DFT results

Formula  System  Method  Remark  Result
N vacancy with added F near the SiO2/GaN(1-100) interface  in the GaN, 0.5 Å away from interface 1  HISS  one site in one model; includes a wider rearrangement of the stack; not checked against measurements  dissociation energy for release of a free F atom, defect charge q = +2 in both initial and final states 4.58 eV; dissociation energy for release of a free F atom, defect charge q = +1 in both initial and final states 3.97 eV
an N vacancy with added F near the interface of Al2O3 on Al0.25Ga0.75N(0001)  1.5 Å into the Al0.25Ga0.75N from interface 1, the Ga face, (0001), of Al0.25Ga0.75N against Al2O3  HISS  one site in one model; the defect moves or rebonds away from this site; not checked against measurements  dissociation energy for release of a free F atom, defect charge q = +2 in both initial and final states 4.70 eV; dissociation energy for release of a free F atom, defect charge q = +1 in both initial and final states 3.45 eV; binding energy relative to an isolated F atom with the Fermi level at midgap of Al0.25Ga0.75N (positive = bound) 4.46 eV
an O vacancy with added F near the interface of SiO2 on the polar faces of 4H-SiC (model 3)  0.8 Å into the amorphous SiO2 from interface 1, the Si face, (0001), of 4H-SiC against SiO2  HSE06 hybrid DFT  one site in one model; the passivant doesn't stay bonded at the defect; not checked against measurements  dissociation energy for release of a free F atom, defect charge q = 0 in both initial and final states 4.29 eV; energy gain on capture of a neutral F atom from vacuum (Fermi level at the centre of the 4H-SiC gap, positive if exothermic) 4.29 eV; binding energy relative to an isolated F atom with the Fermi level at the conduction band minimum of 4H-SiC (positive = bound) 5.16 eV
near-interface V_O–F defect in the m-HfO2(001)/a-SiO2 stack  defect depth 0.7 Å from interface 1, host m-HfO2  HSE06 hybrid DFT  one site in one model; its rebonding leaves an atom further out short of a bond; not checked against measurements  dissociation energy for release of a free F atom, defect charge q = 0 in both initial and final states 6.22 eV; binding energy (positive if bound) relative to a free F atom (Fermi level at the CBM of monoclinic HfO2) 7.34 eV
Si_2Ge≡Ge• dangling bond with added F, near the SiO2/relaxed Si0.5Ge0.5(001) interface  in the Si0.5Ge0.5, 1.4 Å away from interface 1  r2SCAN meta-GGA  one site in one model; the site was built around H, so may be tight; a lower structure may be missing; not checked against measurements  dissociation energy for release of a free F atom, defect charge q = 0 in both initial and final states 4.71 eV; energy released on binding a free F atom when EF lies at the top of the Si0.5Ge0.5 valence band 4.71 eV; binding energy relative to an isolated F atom with the Fermi level at midgap of Si0.5Ge0.5 (positive = bound) 4.71 eV; BE w.r.t. free F atom (positive = bound, EF at Si0.5Ge0.5 CB edge) 4.49 eV
oxygen-vacancy–fluorine complex near the interface of an amorphous Al2O3 film on amorphous SiO2  2.6 Å deep in a-Al2O3, measured from interface 1  r2SCAN meta-GGA  one site in one model; a nearby site is lower; a lower state of another sort isn't counted; a lower structure may be missing; not checked against measurements  binding energy Eb referenced to an isolated F atom, positive for a bound state, for the Fermi level at the valence band maximum of amorphous Al2O3 4.93 eV
V_P-F complex near the interface of Al2O3 on In-terminated InP(001)  2.0 Å into the InP from interface 1, its upper cation-terminated (001) face against Al2O3  r2SCAN meta-GGA  one site in one model; not checked against measurements  dissociation energy for release of a free F atom, defect charge q = +2 in both initial and final states 5.71 eV
oxygen-vacancy–fluorine complex near the interface of an amorphous Hf0.5Zr0.5O2 film on amorphous SiO2  0.3 Å deep in a-Hf0.5Zr0.5O2, measured from interface 1  HSE06 hybrid DFT  one site in one model; a lower structure may be missing; not checked against measurements  binding energy Eb referenced to an isolated F atom, positive for a bound state, for the Fermi level at the valence band maximum of amorphous Hf0.5Zr0.5O2 2.80 eV; E_bind of F (isolated-atom reference, positive = stable against loss of the atom), EF at mid-gap of amorphous Hf0.5Zr0.5O2 5.45 eV